| Compound | Case | Theory | Remark | Result |
|---|---|---|---|---|
| amorphous HfO2 with 6.7 OH per nm², carrying the product of O-H* + MoCp2H2 → O-MoH(C5H5)2* + H2 | H2 adsorbed, 1.19 nm² cell | transition-state theory on rev-vdW-DF2//r²SCAN+rVV10 | not checked against measurements; one patch of a glass that a learned potential made; the reference surface relaxed to a lower form | log10[k_des,mol (s⁻¹)] at 450 °C 13.2 |
| bare W(110) | triisobutylaluminium adsorbed on a full inhibitor layer of (dimethylamino)trimethylsilane (bound by SiMe3(NMe2) → SiC5H14N* + ½ H2; 2.0 per nm²), 1.48 nm² cell | transition-state theory on rev-vdW-DF2//r²SCAN+rVV10 | not checked against measurements; with estimated vibrations | log10[k_des,mol (s⁻¹)] at 150 °C 12.1 |
| H-terminated Si₀.₅Ge₀.₅(100)-(2×1) (one H per dimer atom) | reaction Ge-H* + Si3H8 → Ge-SiH3* + SiH3(SiH3), surface cell area 1.22 nm², p = 10 Pa | transition-state theory on rev-vdW-DF2//r²SCAN+rVV10 | this method missed its lab check on sticking probabilities; one random arrangement of the alloy; with estimated vibrations | log10 of the site-normalized net reaction rate in s⁻¹ at 150 °C, with competing channels neglected -20.3; log10 of the site-normalized net reaction rate in s⁻¹ at 250 °C, with competing channels neglected -16.6; log10 of the site-normalized net reaction rate in s⁻¹ at 350 °C, with competing channels neglected -14.0; log10 of the site-normalized net reaction rate in s⁻¹ at 450 °C, with competing channels neglected -12.1 |
| TiN(100) (clean surface) | trimethylgallium adsorbed on a full inhibitor layer of butanethiol (bound by BuSH → C4H9S* + ½ H2; 5.6 per nm²), in-plane cell area 1.78 nm² | transition-state theory on optB88-vdW//r²SCAN+rVV10 | not checked against measurements; its electronic state is in doubt; the reference layer relaxed to a lower form; with estimated vibrations | log10[k_des,mol (s⁻¹)] at 150 °C 11.8; log10[k_des,mol (s⁻¹)] at 250 °C 12.7 |
| bare Cu(111) | reaction C4H3S* + H2 → thiophene + H* at a full inhibitor layer of thiophene (bound by thiophene → C4H3S* + ½ H2; 4.7 per nm²), 1.48 nm² cell, gas at 10 Pa | transition-state theory on optB88-vdW//r²SCAN+rVV10 | r2SCAN+rVV10 missed its lab check on layers' densities and losses; the loss may only thin the layer | log10 of the site-normalized net reaction rate in s⁻¹ at 150 °C, with competing channels neglected -11.2; log10 of the site-normalized net reaction rate in s⁻¹ at 250 °C, with competing channels neglected -8.5; log10 of the site-normalized net reaction rate in s⁻¹ at 350 °C, with competing channels neglected -6.7; log10 of the site-normalized net reaction rate in s⁻¹ at 450 °C, with competing channels neglected -5.4 |
| amorphous MoO3 with 4.1 OH per nm² (a model of molybdenum's native oxide) | reaction MoCl5 → MoCl4* + Cl* at a full inhibitor layer of bis(dimethylamino)dimethylsilane (bound by SiMe2(NMe2)2 + H* → SiC4H12N* + C2H7N; 2.0 per nm²), less one molecule per cell,, 1.46 nm² cell, gas at 10 Pa | transition-state theory on rev-vdW-DF2//r²SCAN+rVV10 | not checked against measurements; one patch of a glass that a learned potential made; the reference layer relaxed to a lower form; the top may be a constrained point on the way into the layer; with estimated vibrations | lg(k/s⁻¹) for the reaction starting from the adsorbed state, 400 °C 6.7 |
| hydroxylated (0001) surface of hexagonal La₂O₃ with 10.0 OH groups per nm² | Mo(CO)6 adsorbed, in-plane cell area 1.20 nm² | r²SCAN+rVV10 | a lower, reacted state exists; the slab has a lower form; the surface has many forms, and lower ones may exist | closest approach of the molecule's O to any surface H atom 2.27 Å; net molecular charge in the adsorbed state (Bader partitioning) -0.05 e |
| disordered RuO₂ layer on Ru(0001), with 3.8 OH per nm² (a model of ruthenium's native oxide) | reaction C4H12NOSi* + H* → C4H13NOSi at a full inhibitor layer of bis(dimethylamino)dimethylsilane (bound by SiMe2(NMe2)2 + H* → SiC4H12N* + C2H7N; 1.9 per nm²), in-plane cell area 1.57 nm² | transition-state theory on rev-vdW-DF2//r²SCAN+rVV10 | r2SCAN+rVV10 missed its lab check on layers' densities and losses; its electronic state is in doubt; one patch of a glass that a learned potential made; the loss may only thin the layer | log10 of the site-normalized net reaction rate in s⁻¹ at 150 °C, with competing channels neglected 0.1; log10 of the site-normalized net reaction rate in s⁻¹ at 250 °C, with competing channels neglected 3.9; log10 of the site-normalized net reaction rate in s⁻¹ at 350 °C, with competing channels neglected 6.5; log10 of the site-normalized net reaction rate in s⁻¹ at 450 °C, with competing channels neglected 8.2 |
| hydroxylated rutile SnO₂ (110) slab with 4.7 terminal OH/nm² and 4.7 bridging OH/nm² | MoOCl4 adsorbed, in-plane cell area 1.29 nm² | optB88-vdW//r²SCAN+rVV10 | not checked against measurements; a lower, reacted state exists; includes a surface proton's move; sensitive to the slab's thickness | adsorption energy for molecular (undissociated) adsorption, negative if favourable -1.13 eV |
| bare ruthenium(0001) | reaction Ru(tmm)(CO)3 → C7H5O3Ru* + H* (by C-H scission; Ru(tmm)(CO)3 = tricarbonyl(trimethylenemethane)ruthenium) at a full inhibitor layer of imidazole (bound by imidazole → C3H3N2* + ½ H2; 4.4 per nm²), less one molecule per cell,, surface cell area 1.57 nm², p = 10 Pa | transition-state theory on rev-vdW-DF2//r²SCAN+rVV10 | not checked against measurements; assumes that the H is carried off; the top may be a constrained point on the way into the layer; with estimated vibrations | log10 of the site-normalized net reaction rate in s⁻¹ at 150 °C, with competing channels neglected -1.8; log10 of the site-normalized net reaction rate in s⁻¹ at 250 °C, with competing channels neglected -1.7; log10 of the site-normalized net reaction rate in s⁻¹ at 350 °C, with competing channels neglected -1.6 |
| methylated amorphous SiO2 (a model of SiOCH), with 2.8 Si-CH3 and 1.4 OH per nm², carrying the product of O-H* + Mo(MeCp)(CO)2(NO) → O-Mo(CO)2(NO)* + MeCpH | reaction Mo(CO)2(NO)* + H2 → Mo(CO)(NO)(H2)* + CO, in-plane cell area 1.45 nm² | HSE06-D3(BJ)//r²SCAN+rVV10 | not checked against measurements; one patch of a glass that a learned potential made; the slab may have a lower form | reaction energy to the adsorbed products, relative to the separated reactants 1.11 eV; reaction energy between isolated reactants and isolated products 1.22 eV; product desorption energy 0.11 eV |
| (0001) face of AlN with NH₂ on three quarters of the surface aluminum atoms and NH₃ on the remainder, after MoOCl₄ converts one N-H* site to N-MoOCl₃* with loss of HCl | reaction MoOCl3* + H2 → MoHOCl2* + HCl, surface cell area 1.00 nm², p = 10 Pa | transition-state theory on rev-vdW-DF2//r²SCAN+rVV10 | not checked against measurements; the polar slab has an unscreened field; the precursor's own reaction is doubtful | log10 of the site-normalized net reaction rate in s⁻¹ at 150 °C, with competing channels neglected -7.5; log10 of the site-normalized net reaction rate in s⁻¹ at 250 °C, with competing channels neglected -5.5; log10 of the site-normalized net reaction rate in s⁻¹ at 350 °C, with competing channels neglected -4.1; log10 of the site-normalized net reaction rate in s⁻¹ at 450 °C, with competing channels neglected -3.1 |
| bare cobalt(0001) | reaction Ru(acac)3 → C15H20O6Ru* + H* (by C-H scission; Ru(acac)3 = tris(acetylacetonato)ruthenium), surface cell area 1.47 nm², p = 10 Pa | transition-state theory on optB88-vdW//r²SCAN+rVV10 | r2SCAN+rVV10 missed its lab check on sticking probabilities; a higher saddle may lie on the way; assumes that the H is carried off; crowded by its periodic images; the adsorbed molecule has a nearly broken bond; with estimated vibrations | log10 of the site-normalized net reaction rate in s⁻¹ at 150 °C, with competing channels neglected -0.5; log10 of the site-normalized net reaction rate in s⁻¹ at 250 °C, with competing channels neglected 1.8; log10 of the site-normalized net reaction rate in s⁻¹ at 350 °C, with competing channels neglected 3.3; log10 of the site-normalized net reaction rate in s⁻¹ at 450 °C, with competing channels neglected 3.2 |
| dimerized Ge(100)-(2×1) surface saturated with one H atom per dimer atom | reaction Ge-H* + Hf(NMe2)4 → Ge-NMe2* + HfH(NMe2)3 (Hf(NMe2)4 = tetrakis(dimethylamido)hafnium), in-plane cell area 1.28 nm² | ωB97M-V//r²SCAN+rVV10 | r2SCAN+rVV10 missed its lab check on barriers; a lower path may exist | ΔE‡ (from the adsorbed state) 0.96 eV; ΔE_TS (vs. separated reactants) 0.16 eV |
| TiN(111), with a full layer of NH in the places of the next N versus amorphous Si3N4 with 4.3 NH2 and 4.3 NH per nm² | initial uptake of MoF6 with no inhibitor, under 10 Pa of precursor | transition-state theory on optB88-vdW//r²SCAN+rVV10 (no better than guessing on published processes) | r2SCAN+rVV10 missed its lab check on sticking probabilities; first steps on ideal surfaces, not a film's selectivity; one patch of a glass that a learned potential made; the slab has a lower form; this approach missed its lab check on selectivity; uptake on NH-covered TiN may be too high | log10 of the uptake rate on NH-covered TiN over that on Si₃N₄ at 250 °C 0.5 |
| Si(110) at 1 ML H coverage (one H on every top-layer Si) | Mo(CO)6 adsorbed, in-plane cell area 1.25 nm² | transition-state theory on optB88-vdW//r²SCAN+rVV10 | not checked against measurements | log10[k_des,mol (s⁻¹)] at 150 °C 12.4 |
| OH-terminated amorphous Al₂O₃ (7.2 OH nm⁻²) | reaction ZnEt2 → ZnEt* + Et* (ZnEt2 = diethylzinc), surface cell area 1.11 nm², p = 10 Pa | transition-state theory on optB88-vdW//r²SCAN+rVV10 | r2SCAN+rVV10 missed its lab check on sticking probabilities; an approximate top, which may be no true saddle; one patch of a glass that a learned potential made; other bonds change too; the product can fall back, so it assumes a further step that takes 1 s; the slab has a lower form; with estimated vibrations | log10 of the site-normalized net reaction rate in s⁻¹ at 150 °C, with competing channels neglected -13.4; log10 of the site-normalized net reaction rate in s⁻¹ at 250 °C, with competing channels neglected -13.5; log10 of the site-normalized net reaction rate in s⁻¹ at 350 °C, with competing channels neglected -13.6; log10 of the site-normalized net reaction rate in s⁻¹ at 450 °C, with competing channels neglected -13.6 |
| bare molybdenum(110) | reaction ZnEt2 → C4H9Zn* + H* (by C-H scission; ZnEt2 = diethylzinc) at a full inhibitor layer of butanethiol (bound by BuSH → C4H9S* + ½ H2; 5.9 per nm²), in-plane cell area 1.54 nm² | optB88-vdW//r²SCAN+rVV10 | not checked against measurements; other bonds change too; the inhibitors move aside, over an unknown barrier | reaction energy to the adsorbed products, relative to the separated reactants 0.58 eV |
| amorphous Si3N4 with 4.3 NH2 and 4.3 NH per nm² | bis(ethylcyclopentadienyl)ruthenium adsorbed on a full inhibitor layer of octylphosphonic acid (bound by OctPO3H2 + NH2* → PC8H18O3* + NH3; 4.3 per nm²), less one molecule per cell,, 1.16 nm² cell | transition-state theory on optB88-vdW//r²SCAN+rVV10 | not checked against measurements; one patch of a glass that a learned potential made; the reference layer relaxed to a lower form; the slab has a lower form; with estimated vibrations | log10[k_des,mol (s⁻¹)] at 150 °C 9.4; log10[k_des,mol (s⁻¹)] at 250 °C 11.1; log10[k_des,mol (s⁻¹)] at 350 °C 12.2 |
| bare cubic TaN(100), distorted | reaction MoO2Cl2 → MoOCl2* + O* at a full inhibitor layer of aniline (bound by aniline → C6H6N* + ½ H2; 3.9 per nm²), surface cell area 1.54 nm², p = 10 Pa | transition-state theory on optB88-vdW//r²SCAN+rVV10 | not checked against measurements; from a constrained structure, not a true saddle; its electronic state is in doubt; other bonds change too; the ideal slab's distortion is peculiar to this cell; with estimated vibrations | log10(k_−1/s⁻¹) for the reverse step at 400 °C -3.7; log10 of the probability of reaction per gas-surface collision at 400 °C -0.8 |
| bare platinum(111) | reaction [C4H9S]* + MoCl5 → Cl* + [C4H9S]MoCl4 at a full inhibitor layer of butanethiol (bound by BuSH → C4H9S* + ½ H2; 5.4 per nm²), in-plane cell area 1.67 nm² | optB88-vdW//r²SCAN+rVV10 | not checked against measurements; its electronic state is in doubt | reaction energy to the adsorbed products, relative to the separated reactants -1.01 eV |
| model of the native oxide film on cobalt, wurtzite CoO(0001) with bridging OH at a surface density of 5.7 nm⁻² | reaction HfCp(NMe2)3 → Hf(C5H5)(NMe2)2* + NMe2* (HfCp(NMe2)3 = (cyclopentadienyl)tris(dimethylamido)hafnium), in-plane cell area 1.40 nm² | rev-vdW-DF2//r²SCAN+rVV10 | r2SCAN+rVV10 missed its lab check on barriers; a lower path may exist; this method nearly closes the oxide's gap | ΔE_TS (vs. separated reactants) -1.02 eV |
| bare Rh(111) | reaction SiMe3(NMe2) → C5H14NSi* + H* (by C-H scission; SiMe3(NMe2) = (dimethylamino)trimethylsilane), 0.99 nm² cell | optB88-vdW//r²SCAN+rVV10 | r2SCAN+rVV10 missed its lab check on barriers; its electronic state is in doubt; r2SCAN+rVV10's magnetism here may be an artefact | ΔE‡ (from the adsorbed state) 0.52 eV; ΔE_TS (vs. separated reactants) -0.74 eV |
| hydroxylated monoclinic ZrO2(-111), with 4.5 bridging OH per nm², carrying the product of O-H* + Ru(PhEt)(Et-chd) → O-Ru(PhEt)(Et-chd·H)* | reaction Ru(PhEt)(Et-chd·H)* + H2 → Ru(Et-chd·H)(H2)* + PhEt (with further changes of bonds, with the co-reactant's H-H bond parted), in-plane cell area 1.33 nm² | ωB97M-V//r²SCAN+rVV10 | not checked against measurements; a lower path may exist; an unconfirmed saddle; other bonds change too; the saddle may be that of another motion | ΔE‡ (from the adsorbed state) 1.33 eV; ΔE_TS (vs. separated reactants) 1.06 eV |